DFT results

compound, space group, system, method, result
Na-Ag compound NaAg2, No. 227, "(001) biaxial strain, ε = +1.5%", PBEsol, out-of-plane (c-axis) ρλ product 13.87 10⁻¹⁶ Ω m²; energy difference ΔE with respect to the unstrained lattice 2.278 meV/atom; mean biaxial stress (tension positive) 1.152 GPa
barium silver arsenide BaAg2As2, No. 139, lattice fixed to that of BaPd2As2, PBEsol, out-of-plane (c-axis) ρλ product 18.07 10⁻¹⁶ Ω m²
Ti-Rh-Cu compound Ti2RhCu, No. 99, -, r2SCAN, out-of-plane (c-axis) ρλ product 13.41 10⁻¹⁶ Ω m²
Ag2CuAl, I-4m2, -, PBEsol, out-of-plane (c-axis) ρλ product 11.53 10⁻¹⁶ Ω m²